With r²SCAN, we obtain for a neutral O vacancy in CuTa2(P2O7)3 [P21/c] (site 4e at 0.15 0.49 0.4, O-rich) an unrelaxed defect formation energy of 3.98 eV and a net moment change of 0.0 μ_B.
With r²SCAN, we obtain for a neutral Ho vacancy in HoWB4 [Pbam] (Ho-rich) an unrelaxed defect formation energy of 6.07 eV.